Simulation summary

tetragonal Ti-V-Cr-Mn compound TiVCrMn (P4mm), (110)-oriented surface, 8.2 Å slab; DFT-HSE06; work function φ: 4.67 eV